First-principles data

With r2SCAN+rVV10, we obtain for a free-standing (100) film of 6 cation layers cut from polar orthorhombic (Pca21) ZrO2 (polar axis c, 1×2 cell, bare, doped with 1 Nb for Zr and 1 N for O per 51 Å² cell, dopants in the outermost cation layer) (remark: not checked against measurements) an energy of solution of Nb from monoclinic NbON, releasing monoclinic ZrO$_2$ of -0.168 eV per Nb and a dopant-induced shift in the vacuum-level step ΔE$_{vac}$ (dopant side minus far side) of -0.21 eV.